First-principles data

formula  symmetry  theory  result
Ta2Nb5Ga  I4/mmm  r2SCAN  ωp 4.35 eV; RMS Fermi velocity 3.30 ×10⁵ m/s; product of electrical resistivity ρ and carrier mean free path λ 9.18 ×10⁻¹⁶ Ω m²; smallest principal plasma frequency 3.64 eV; Drude plasma energy (maximum over directions) 4.67 eV; ρλ product along the best axis 8.17 ×10⁻¹⁶ Ω m²
ZrCuZn2  Cmcm, orthorhombic  r2SCAN  ωp 4.04 eV; RMS Fermi velocity 4.42 ×10⁵ m/s; product of electrical resistivity ρ and carrier mean free path λ 14.1 ×10⁻¹⁶ Ω m²; smallest principal plasma frequency 3.47 eV; Drude plasma energy (maximum over directions) 4.41 eV; ρλ product along the best axis 12.2 ×10⁻¹⁶ Ω m²
Mg18In11  Cm, monoclinic  r2SCAN  ωp 3.73 eV; RMS Fermi velocity 5.80 ×10⁵ m/s; product of electrical resistivity ρ and carrier mean free path λ 23.0 ×10⁻¹⁶ Ω m²; smallest principal plasma frequency 3.70 eV; Drude plasma energy (maximum over directions) 3.79 eV; ρλ product along the best axis 22.4 ×10⁻¹⁶ Ω m²
LaOsSi  P4/nmm, tetragonal  r2SCAN  ωp 3.53 eV; RMS Fermi velocity 3.74 ×10⁵ m/s; product of electrical resistivity ρ and carrier mean free path λ 15.6 ×10⁻¹⁶ Ω m²; smallest principal plasma frequency 3.36 eV; Drude plasma energy (maximum over directions) 3.83 eV; ρλ product along the best axis 13.0 ×10⁻¹⁶ Ω m²
Ru2Si  Pnma, orthorhombic  r2SCAN  ωp 3.62 eV; RMS Fermi velocity 3.01 ×10⁵ m/s; product of electrical resistivity ρ and carrier mean free path λ 12.5 ×10⁻¹⁶ Ω m²; smallest principal plasma frequency 2.94 eV; Drude plasma energy (maximum over directions) 4.44 eV; ρλ product along the best axis 9.12 ×10⁻¹⁶ Ω m²
Pd6Cu2In  C2/m, monoclinic  r2SCAN  ωp 4.08 eV; RMS Fermi velocity 3.98 ×10⁵ m/s; product of electrical resistivity ρ and carrier mean free path λ 14.8 ×10⁻¹⁶ Ω m²; smallest principal plasma frequency 3.69 eV; Drude plasma energy (maximum over directions) 4.61 eV; ρλ product along the best axis 12.9 ×10⁻¹⁶ Ω m²
Cu3Au  P6_3/mmc, hexagonal  r2SCAN  ωp 7.67 eV; RMS Fermi velocity 9.71 ×10⁵ m/s; product of electrical resistivity ρ and carrier mean free path λ 8.59 ×10⁻¹⁶ Ω m²; smallest principal plasma frequency 7.22 eV; Drude plasma energy (maximum over directions) 8.50 eV; ρλ product along the best axis 7.66 ×10⁻¹⁶ Ω m²
GdPd2Si  Pnma, orthorhombic  r2SCAN  ωp 2.49 eV; RMS Fermi velocity 3.21 ×10⁵ m/s; product of electrical resistivity ρ and carrier mean free path λ 27.7 ×10⁻¹⁶ Ω m²; smallest principal plasma frequency 1.84 eV; Drude plasma energy (maximum over directions) 3.04 eV; ρλ product along the best axis 19.6 ×10⁻¹⁶ Ω m²
Ba6Au3Br2  C2/m  r2SCAN  ωp 1.51 eV; RMS Fermi velocity 2.59 ×10⁵ m/s; product of electrical resistivity ρ and carrier mean free path λ 58.5 ×10⁻¹⁶ Ω m²; smallest principal plasma frequency 1.29 eV; Drude plasma energy (maximum over directions) 1.75 eV; ρλ product along the best axis 43.1 ×10⁻¹⁶ Ω m²
LaPdPt2Si2  P-3m1, trigonal  r2SCAN  ωp 4.81 eV; RMS Fermi velocity 6.32 ×10⁵ m/s; product of electrical resistivity ρ and carrier mean free path λ 16.4 ×10⁻¹⁶ Ω m²; smallest principal plasma frequency 1.64 eV; Drude plasma energy (maximum over directions) 5.78 eV; ρλ product along the best axis 11.7 ×10⁻¹⁶ Ω m²
Sr2LaMg2In2  R-3m, rhombohedral  r2SCAN  ωp 2.37 eV; RMS Fermi velocity 4.40 ×10⁵ m/s; product of electrical resistivity ρ and carrier mean free path λ 40.9 ×10⁻¹⁶ Ω m²; smallest principal plasma frequency 2.35 eV; Drude plasma energy (maximum over directions) 2.38 eV; ρλ product along the best axis 40.8 ×10⁻¹⁶ Ω m²
Co3Ir  Pmm2, orthorhombic  r2SCAN  ωp 5.45 eV; RMS Fermi velocity 3.90 ×10⁵ m/s; product of electrical resistivity ρ and carrier mean free path λ 7.48 ×10⁻¹⁶ Ω m²; smallest principal plasma frequency 4.92 eV; Drude plasma energy (maximum over directions) 5.96 eV; ρλ product along the best axis 6.38 ×10⁻¹⁶ Ω m²
SrLaIn  Pnma, orthorhombic  r2SCAN  ωp 0.64 eV; RMS Fermi velocity 2.69 ×10⁵ m/s; product of electrical resistivity ρ and carrier mean free path λ 343 ×10⁻¹⁶ Ω m²; smallest principal plasma frequency 0.55 eV; Drude plasma energy (maximum over directions) 0.77 eV; ρλ product along the best axis 246 ×10⁻¹⁶ Ω m²
Ca2LaBi5  I4/mmm, tetragonal  r2SCAN+rVV10  ωp 4.79 eV; RMS Fermi velocity 7.49 ×10⁵ m/s; product of electrical resistivity ρ and carrier mean free path λ 17.5 ×10⁻¹⁶ Ω m²; smallest principal plasma frequency 4.16 eV; Drude plasma energy (maximum over directions) 5.86 eV; ρλ product along the best axis 11.9 ×10⁻¹⁶ Ω m²
La3Pt3Ga8  C2/m, monoclinic  r2SCAN  ωp 3.02 eV; RMS Fermi velocity 4.22 ×10⁵ m/s; product of electrical resistivity ρ and carrier mean free path λ 24.9 ×10⁻¹⁶ Ω m²; smallest principal plasma frequency 2.29 eV; Drude plasma energy (maximum over directions) 3.88 eV; ρλ product along the best axis 14.3 ×10⁻¹⁶ Ω m²
ScVGe  I4/mmm, tetragonal  r2SCAN  ωp 2.05 eV; RMS Fermi velocity 2.58 ×10⁵ m/s; product of electrical resistivity ρ and carrier mean free path λ 33.0 ×10⁻¹⁶ Ω m²; smallest principal plasma frequency 1.36 eV; Drude plasma energy (maximum over directions) 2.32 eV; ρλ product along the best axis 26.5 ×10⁻¹⁶ Ω m²
LiPd2In  I4/mmm, tetragonal  r2SCAN  ωp 6.89 eV; RMS Fermi velocity 11.2 ×10⁵ m/s; product of electrical resistivity ρ and carrier mean free path λ 11.9 ×10⁻¹⁶ Ω m²; smallest principal plasma frequency 5.92 eV; Drude plasma energy (maximum over directions) 8.50 eV; ρλ product along the best axis 7.87 ×10⁻¹⁶ Ω m²
Ta3Mo13  Amm2, orthorhombic  r2SCAN  ωp 7.06 eV; RMS Fermi velocity 8.00 ×10⁵ m/s; product of electrical resistivity ρ and carrier mean free path λ 8.40 ×10⁻¹⁶ Ω m²; smallest principal plasma frequency 6.86 eV; Drude plasma energy (maximum over directions) 7.22 eV; ρλ product along the best axis 8.10 ×10⁻¹⁶ Ω m²
Ti6Zn5Sn  Cmmm, orthorhombic  r2SCAN  ωp 3.72 eV; RMS Fermi velocity 4.84 ×10⁵ m/s; product of electrical resistivity ρ and carrier mean free path λ 18.2 ×10⁻¹⁶ Ω m²; smallest principal plasma frequency 1.48 eV; Drude plasma energy (maximum over directions) 4.68 eV; ρλ product along the best axis 11.4 ×10⁻¹⁶ Ω m²
CuAu2  C2/m  r2SCAN  ωp 7.81 eV; RMS Fermi velocity 11.5 ×10⁵ m/s; product of electrical resistivity ρ and carrier mean free path λ 9.55 ×10⁻¹⁶ Ω m²; smallest principal plasma frequency 7.64 eV; Drude plasma energy (maximum over directions) 8.11 eV; ρλ product along the best axis 9.09 ×10⁻¹⁶ Ω m²
Pt12AgIn3  P4/mmm, tetragonal  r2SCAN  ωp 4.05 eV; RMS Fermi velocity 3.21 ×10⁵ m/s; product of electrical resistivity ρ and carrier mean free path λ 10.7 ×10⁻¹⁶ Ω m²; smallest principal plasma frequency 3.45 eV; Drude plasma energy (maximum over directions) 4.33 eV; ρλ product along the best axis 9.41 ×10⁻¹⁶ Ω m²
MoNi6Pd  P4/mmm  r2SCAN  ωp 2.33 eV; RMS Fermi velocity 2.06 ×10⁵ m/s; product of electrical resistivity ρ and carrier mean free path λ 20.7 ×10⁻¹⁶ Ω m²; smallest principal plasma frequency 1.76 eV; Drude plasma energy (maximum over directions) 2.57 eV; ρλ product along the best axis 17.9 ×10⁻¹⁶ Ω m²
TmRh4Ge2  Pnma, orthorhombic  r2SCAN  ωp 2.04 eV; RMS Fermi velocity 2.57 ×10⁵ m/s; product of electrical resistivity ρ and carrier mean free path λ 32.5 ×10⁻¹⁶ Ω m²; smallest principal plasma frequency 1.50 eV; Drude plasma energy (maximum over directions) 2.75 eV; ρλ product along the best axis 18.4 ×10⁻¹⁶ Ω m²
Ba2Pd5Sn4  Fmmm  r2SCAN  ωp 3.59 eV; RMS Fermi velocity 4.53 ×10⁵ m/s; product of electrical resistivity ρ and carrier mean free path λ 18.5 ×10⁻¹⁶ Ω m²; smallest principal plasma frequency 3.11 eV; Drude plasma energy (maximum over directions) 4.06 eV; ρλ product along the best axis 15.5 ×10⁻¹⁶ Ω m²
Ta2V4Ga3N3  C2/c  r2SCAN  ωp 2.64 eV; RMS Fermi velocity 2.79 ×10⁵ m/s; product of electrical resistivity ρ and carrier mean free path λ 21.3 ×10⁻¹⁶ Ω m²; smallest principal plasma frequency 1.47 eV; Drude plasma energy (maximum over directions) 3.12 eV; ρλ product along the best axis 15.7 ×10⁻¹⁶ Ω m²
Pt8Zn2As  P4/mmm, tetragonal  r2SCAN  ωp 4.47 eV; RMS Fermi velocity 3.89 ×10⁵ m/s; product of electrical resistivity ρ and carrier mean free path λ 10.7 ×10⁻¹⁶ Ω m²; smallest principal plasma frequency 4.20 eV; Drude plasma energy (maximum over directions) 4.60 eV; ρλ product along the best axis 10.2 ×10⁻¹⁶ Ω m²
Nb3Zn2N  P4132  r2SCAN  ωp 1.71 eV; RMS Fermi velocity 2.82 ×10⁵ m/s; product of electrical resistivity ρ and carrier mean free path λ 49.4 ×10⁻¹⁶ Ω m²
Sr3Ca4Sn3N2  Cmmm, orthorhombic  r2SCAN  ωp 1.33 eV; RMS Fermi velocity 3.82 ×10⁵ m/s; product of electrical resistivity ρ and carrier mean free path λ 116 ×10⁻¹⁶ Ω m²; smallest principal plasma frequency 0.49 eV; Drude plasma energy (maximum over directions) 1.80 eV; ρλ product along the best axis 65.6 ×10⁻¹⁶ Ω m²
SmAuSb2  P4/nmm, tetragonal  r2SCAN+rVV10  ωp 4.83 eV; RMS Fermi velocity 8.18 ×10⁵ m/s; product of electrical resistivity ρ and carrier mean free path λ 20.2 ×10⁻¹⁶ Ω m²; smallest principal plasma frequency 2.56 eV; Drude plasma energy (maximum over directions) 5.63 eV; ρλ product along the best axis 15.9 ×10⁻¹⁶ Ω m²
CaCr2P2  I4/mmm, tetragonal  r2SCAN  ωp 3.37 eV; RMS Fermi velocity 4.16 ×10⁵ m/s; product of electrical resistivity ρ and carrier mean free path λ 18.4 ×10⁻¹⁶ Ω m²; smallest principal plasma frequency 1.97 eV; Drude plasma energy (maximum over directions) 3.88 eV; ρλ product along the best axis 13.8 ×10⁻¹⁶ Ω m²
Pd5Sb2Te2  C2/m  r2SCAN  ωp 3.48 eV; RMS Fermi velocity 4.92 ×10⁵ m/s; product of electrical resistivity ρ and carrier mean free path λ 21.8 ×10⁻¹⁶ Ω m²; smallest principal plasma frequency 2.93 eV; Drude plasma energy (maximum over directions) 3.96 eV; ρλ product along the best axis 16.2 ×10⁻¹⁶ Ω m²
TiGeSi  C2/c, monoclinic  r2SCAN  ωp 5.15 eV; RMS Fermi velocity 6.45 ×10⁵ m/s; product of electrical resistivity ρ and carrier mean free path λ 12.9 ×10⁻¹⁶ Ω m²; smallest principal plasma frequency 4.96 eV; Drude plasma energy (maximum over directions) 5.31 eV; ρλ product along the best axis 11.4 ×10⁻¹⁶ Ω m²